Simulation summary

Ni2MnGeO6 (R3); r2SCAN+U; maximum phonon frequency: 731 1/cm; highest long-wavelength LO phonon frequency ωLO: 720 1/cm; average phonon wavenumber: 398 1/cm; Debye temperature from the mean phonon frequency: 764 K; width of the widest forbidden frequency range between phonon bands: 16 1/cm; zero-point vibrational energy: 74.1 meV atom⁻¹
strontium pyrotantalate (Cmcm); r²SCAN; axial strain εa (%) at a volume strain of 1%: 0.17; relative change in lattice constant b (%) for a volume expansion of 1%: 0.52; relative change in cell parameter c (%) for a relative volume change of 1%: 0.31